[PBEsol] ordered Sr0.5Ca0.5Ga4 [Cmmm, No. 65]: mean distance from Ca to its 16 nearest neighbours = 3.370 Å